First-principles data

compound, symmetry, theory, result
CaCuBi, F-43m, BLYP, DOS near EF (about ±0.2 eV) 0.061 states/eV per atom
U2RuC2, I4/mmm, DFT (LDA), net magnetic moment μ 0.00 Bohr magnetons per atom
Hf5MoRu4, P4/mmm, DFT-PBEsol, incompressibility 204 GPa
Nb6GaPt, Pm-3, DFT (LDA), DOS near EF (about ±0.2 eV) 1.499 states/eV per atom